Calculations on interstitial F next to interstitial H in α-quartz SiO2 in P3221 (charge 0, C1 symmetry) with HSE06 at r²SCAN's lattice yield a bond length r(H–O) at the defect centre (72-site cell, one-point Brillouin-zone sampling) of 0.968 Å, a H···O distance from the defect's H to the nearest acceptor it faces (72-site supercell, single k-point) of 2.082 Å and a bond length r(F–Si) at the defect centre (72-site cell, one-point Brillouin-zone sampling) of 1.614 Å. With PBEsol at r²SCAN's lattice, we obtain for the vacancy–H complex (V_Al–Hᵢ) in α-Al₂O₃ (charge -2, C1 symmetry) a length of the defect's H-O bond of 1.005 Å and a d(H···O) from the defect H to the closest acceptor it faces of 2.091 Å.